Calculated properties

monoclinic SnPO3F in P21/c / r2SCAN+rVV10 / elastic constant C44: 26.2 GPa / elastic constant C55: 27.9 GPa / elastic constant C66: 22.8 GPa / elastic constant C15: 13.9 GPa / elastic constant C25: 4.8 GPa / elastic constant C35: 11.7 GPa
Zr2V3Ir in R-3m / DFT (r2SCAN) / elastic constant C11: 271 GPa / elastic constant C12: 127 GPa / elastic constant C13: 148 GPa / elastic constant C33: 308 GPa / elastic constant C44: 84.0 GPa / elastic constant C14: 12.9 GPa
CsFeI4 in P21/c / r2SCAN+U+rVV10 / elastic constant C46: 0.6 GPa
Sc10Ga3Bi3 in P-62m / DFT (r2SCAN) / elastic constant C11: 161 GPa / elastic constant C12: 53.9 GPa / elastic constant C13: 33.2 GPa / elastic constant C33: 124 GPa / elastic constant C44: 50.5 GPa
cubic Ba2AuAs in Fm-3m / r2SCAN+rVV10 / elastic constant C11: 82.6 GPa / elastic constant C12: 21.5 GPa / elastic constant C44: 20.7 GPa
monoclinic SrCoN3 in C2/m / DFT (r2SCAN) / elastic constant C44: 9.6 GPa / elastic constant C55: 8.7 GPa / elastic constant C66: 8.0 GPa / elastic constant C15: 3.2 GPa / elastic constant C25: -0.9 GPa / elastic constant C35: 0.3 GPa
orthorhombic Sc3Fe2Ge3 in Cmcm / DFT (r2SCAN) / elastic constant C44: 63.1 GPa / elastic constant C55: 66.4 GPa / elastic constant C66: 85.3 GPa
wurtzite BAs in P63mc / DFT (r2SCAN) / elastic constant C11: 345 GPa / elastic constant C12: 53.4 GPa / elastic constant C13: 21.3 GPa / elastic constant C33: 388 GPa / elastic constant C44: 116 GPa
orthorhombic Ti3Sn / DFT (r2SCAN) / elastic constant C11: 179 GPa / elastic constant C12: 82.4 GPa / elastic constant C13: 78.1 GPa / elastic constant C22: 200 GPa / elastic constant C23: 64.3 GPa / elastic constant C33: 224 GPa
C2H5Li2NO6S in Pna21 / r2SCAN+rVV10 / elastic constant C11: 48.4 GPa / elastic constant C12: 29.5 GPa / elastic constant C13: 27.3 GPa / elastic constant C22: 64.3 GPa / elastic constant C23: 23.2 GPa / elastic constant C33: 57.9 GPa
CaFe4Sb12 in Im-3 / DFT (r2SCAN) / elastic constant C11: 173 GPa / elastic constant C12: 23.3 GPa / elastic constant C44: 43.9 GPa
monoclinic Ca4MgIn in C2/m / DFT (r2SCAN) / elastic constant C11: 38.5 GPa / elastic constant C12: 22.0 GPa / elastic constant C13: 13.6 GPa / elastic constant C22: 39.7 GPa / elastic constant C23: 12.8 GPa / elastic constant C33: 49.5 GPa